We ran r2SCAN meta-GGA on the (103) surface of Sr2H2Te (I4/mmm) and found that its surface energy is 0.45 J/m2.